{"compound": "palladinite (palladium(II) oxide)", "system": "5 GPa", "method": "DFT-PBEsol", "elastic stiffness constant C44 [GPa]": 23.95, "Hill-averaged Poisson ratio": 0.423, "polycrystalline P-wave velocity [km/s]": 5.440, "isotropic aggregate V_S [km/s]": 1.983, "Θ_D (elastic) [K]": 293.2}
{"compound": "RhPtAl2", "space_group": "P4/mmm", "method": "DFT-PBE", "elastic stiffness constant C44 [GPa]": 89.44}
{"compound": "TiNiSb", "space_group": "F-43m, cubic", "method": "DFT-PBEsol", "elastic stiffness constant C44 [GPa]": 62.93, "Hill-averaged Poisson ratio": 0.302, "polycrystalline P-wave velocity [km/s]": 5.482, "isotropic aggregate V_S [km/s]": 2.920, "Θ_D (elastic) [K]": 378.6}
{"compound": "AlBN2", "space_group": "R3m, rhombohedral", "method": "PET-OMAD-S (machine-learned potential)", "elastic stiffness constant C44 [GPa]": 139.1, "Hill-averaged Poisson ratio": 0.251, "H_V (empirical estimate) [GPa]": 22.42, "polycrystalline P-wave velocity [km/s]": 11.59, "isotropic aggregate V_S [km/s]": 6.678, "Θ_D (elastic) [K]": 1095}